DFT results

| formula | symmetry | functional | volume [Å³ per atom] |
|---|---|---|---|
| Ca2Ir4Ge3As | P-4m2 | r2SCAN meta-GGA | 18 |
| CuMnPdO4 | Imma | r2SCAN+U | 11 |
| K3PmHo2Se6 | C2/m | r2SCAN+rVV10 | 29 |
| Fr2SeO3 | P-3m1 | r2SCAN+rVV10 | 26 |